Compound & Space group & Method & Remark & Energy of mixing ΔE$_{mix}$ (reference states: FeCu$_2$Ga$_3$ and MnCu$_2$Ga$_3$, both in space group P4/mmm) [meV per atom] \\
\hline
Ga$_6$Cu$_4$FeMn & I4/mmm & PBEsol & doubtful: the cell and its end members may not have kept one structure & 19.78 \\